Computed values

| Compound | Symmetry | System | Theory | Remark | VBM depth below vacuum [eV] |
|---|---|---|---|---|---|
| CdI2-type SiS₂ | P3̄m1 | freestanding sheet, 2 layers | HISS | - | 7.41 |
| CsSbF₄(100) | C2 | 7.5 Å film | r2SCAN+D3(BJ)-ATM | - | 6.99 |
| MgCdZn2Se4 | Cm | (010) surface, 10.3 Å film | r2SCAN+D3(BJ)-ATM | - | 6.06 |
| Ge₂STe | Pmc2₁ | freestanding sheet, 4 layers | HSE06 | doubtful | 4.07 |